First-principles data

Compound & Case & Method & Remark & Result \\
\hline
beta-Si₃N₄ & C–C complex (C_Si–C_N), charge state -3, at the N site coordinated by 3 Si at 1.73–1.74 Å & r2SCAN & such values missed their lab check & initial-state N 1s binding-energy shift from the perfect crystal (one atom 1.8 Å from the defect's centre) -0.78 eV; initial-state N 1s binding-energy shift from the perfect crystal (one atom 2.5 Å from the defect's centre) -3.77 eV; initial-state N 1s binding-energy shift from the perfect crystal (one atom 2.7 Å from the defect's centre) -2.91 eV; initial-state N 1s binding-energy shift from the perfect crystal (one atom 2.9 Å from the defect's centre) -1.58 eV; initial-state N 1s binding-energy shift from the perfect crystal (one atom 3.1 Å from the defect's centre) -1.10 eV; initial-state N 1s binding-energy shift from the perfect crystal (one atom 3.3 Å from the defect's centre) -1.59 eV \\
Ir ad-cluster of 2 atoms on Ir(111) & minimum-energy piled-up or vertical arrangement & r²SCAN+rVV10 & - & shortest Ir-Ir distance within the cluster 2.25 Å; shortest distance to a surface Ir atom 2.45 Å; net Bader charge on the cluster -0.02 e; net Hirshfeld spin moment on the cluster 1.7 μB; adhesion energy against the free cluster frozen in this shape (positive if bound) 5.27 eV \\
monolayer PtSe2 on a polar monolayer of α-In2Se3-type Ga2S3 & 1×1 on 1×1 cells, the polar layer strained to fit, the polar layer's dipole towards PtSe2, which lies on its fourfold side & optB86b-vdW & not checked against measurements & interlayer binding energy 20.44 meV/Å²; interlayer spacing between the facing atomic planes 2.960 Å; electrostatic potential step (vacuum above minus below) 1.174 V \\
amorphous indium gallium zinc oxide with an atomic ratio of In:Ga:Zn = 4:2:3 & O atom (bonded to 3 In and 1 Zn at 2.05 to 2.40 Å), quenched sample no. 2, free of defects & LAK on r²SCAN geometries & such values missed their lab check; a learned potential made the glass & quadrupole coupling C_Q of ¹⁷O 4.18 MHz \\